First-principles data

Crystal, Space group, Case, Method, Result
LiGdO2, Pnma, -, PBE+U, max. atomic spin moment ms 6.840 μ_B
monoclinic Lu1 O8 Sc1 Ta2, "P2, monoclinic", uniaxial [001] strain of -1%, DFT (PBEsol), longest O–neighbour distance in the first coordination sphere 2.250 angstrom; mean ε_trans 0.312 %